a-InGaZnO4 (low density, 4.75 g/cc), Ga atom (bonded to 4 O; 3.82 Å from the defect) at interstitial H (charge +1; as a hydroxyl; nearest metals Zn at 2.3 Å, Zn at 2.4 Å, In at 2.6 Å, Zn at 2.7 Å and Ga at 2.9 Å)
functional: LAK on r²SCAN geometries
remark: such values missed their lab check; a learned potential made the glass
quadrupole coupling C_Q of ⁷¹Ga: 18.0 MHz